Within RPBE at r2SCAN's lattice, Zr_Si-F_O in α-quartz silicon dioxide (charge +1, C1 symmetry, local vibrational mode: the only one, mainly a stretch of Si-F, in a phonon gap) (remark: its lab check passed, but had no case like this) is found to have a harmonic vibrational frequency of 902 cm^-1. Within r2SCAN+rVV10, the band of the umbrella of BH3 bonded to Si (one mode per cell) at the reacting site after the step B2H6(g) → BH3* + BH3(g) (at an adatom and the nearest rest atom (bare Si and bare Si)) on clean Si(111)-2×2 with adatoms (1.5 nm² cell) (remark: the product may have lower forms) is found to have a harmonic frequency of 957 cm^-1 and an ω_harm (D in place of H) of 746 cm^-1. A gain peak (mostly the scissor of NH2 bonded to Si) in the infrared difference spectrum (after less before, reacting groups only, field normal to the surface, 20 cm-1 line width) of the step Mo(CO)6 → Mo(CO)5* + CO on β-Si3N4(0001) with 6.0 NH2 and 6.0 NH per nm² (1.5 nm² cell) was studied in r2SCAN+rVV10 (remark: such values missed their lab check in r2SCAN+rVV10; the product may have lower forms), where its harmonic frequency equals 1569 cm^-1. A C_O center in monoclinic hafnium dioxide (charge +4, at a 3-fold site of O, C1 symmetry, local vibrational mode: the highest of 3, mainly a stretch of O-C) was studied in HSE06 at r2SCAN's lattice (remark: its lab check passed, but had no case like this), where its harmonic vibrational frequency equals 1371 cm^-1.